Calculated properties

- W$_{2}$AlInO$_{8}$ (Pmmm): LAK (remark: doubtful: it includes the strain energy of another functional's geometry) energy of mixing ΔE$_{mix}$ (reference states: WAlO$_{4}$ and WInO$_{4}$, both in space group Pmmm) 31.33 meV/atom